Calculated properties

AgGa4Y2Zn3 [P-4m2] | r2SCAN meta-GGA | colour CIELAB (L*): 80 | colour CIELAB (a*): 0.00 | colour CIELAB (b*): 2 | colour CIELAB (C*): 2
ScZr3 [P63/mmc] | r2SCAN meta-GGA | plasma frequency: 3.13 eV | rms Fermi velocity: 3.49 ×10⁵ m/s | resistivity times mean free path: 19.3 ×10⁻¹⁶ Ω m² | lowest plasma frequency: 3.09 eV | highest plasma frequency: 3.20 eV | resistivity times mean free path along best axis: 16.4 ×10⁻¹⁶ Ω m²
In6Zr5 [Immm] | r2SCAN meta-GGA | nearest neighbours (In–In): 2.90 Å | nearest neighbours (Zr–In): 2.96 Å
In3Sb [P6_3/mmc] | r²SCAN+rVV10 | nearest neighbours (In–In): 3.25 Å | nearest neighbours (In–Sb): 3.27 Å